Simulation summary

Se-doped Al48N48; HSE (32% exact exchange); energy above the strain-free binary end members 0 meV per cation
C-doped Al36Ga12N48; HSE (32% exact exchange); energy above the strain-free binary end members 8 meV per cation